formula  symmetry  case  method  result
BaIrAl₃ (101) surface  Imma  -  r2SCAN+rVV10  surface energy γ 1.17 J/m²
RbKCO₃  C2/c  -  hybrid DFT (HSE06)  magnetic moment per atom 0.00 μ_B/atom
Sb₄Te₃Se₃  Cm  -  rev-vdW-DF2  magnetic moment per atom 0.00 μ_B/atom
Tm6CoBi2  P-62m  (11-20) surface  DFT (r2SCAN)  surface energy γ 0.97 J/m²
CdGaAsS  R3m  -  r2SCAN+rVV10  ΔEf -0.60 eV/atom
CsV3O8  P21/m  -  DFT (r2SCAN)  ΔEf -2.54 eV/atom
ScRh₁₈Zn₁₀B₈  P4/mbm  -  DFT (r2SCAN)  average volume per atom 12.3 Å³ per atom
CuZnGaSe₃  I4̄2d  -  derived from HSE06, and from the study of doping limits (r2SCAN, against HSE06's band edges)  Fermi energy range ΔEF between the two doping limits 0.94 eV